DFT results

Fe$_{14}$CoCd in Cmmm by DFT-PBEsol → density 8.644 g/cm^3, average nearest-neighbor distance 2.420 Å, cell parameter a 5.687 Å, lattice constant b 8.055 Å, c lattice constant 7.995 Å, average Cd-site bond length (14 nearest neighbors) 2.650 Å
Fe3CoNi4 in C2/m by DFT-PBEsol → density 8.967 g/cm^3, average nearest-neighbor distance 2.447 Å, cell parameter a 7.889 Å, lattice constant b 3.471 Å, c lattice constant 6.950 Å, β (conventional cell) 116.2 deg
ZnAsP in R3m by DFT-PBEsol → density 5.533 g/cm^3, average nearest-neighbor distance 2.501 Å, cell parameter a 3.437 Å, c lattice constant 15.07 Å, average Zn-site bond length (12 nearest neighbors) 3.049 Å
BaMoPO6 in P312 by DFT-r2SCAN → density 4.860 g/cm^3, average nearest-neighbor distance 1.855 Å, cell parameter a 5.009 Å, c lattice constant 5.664 Å, average P-site bond length (6 nearest neighbors) 1.719 Å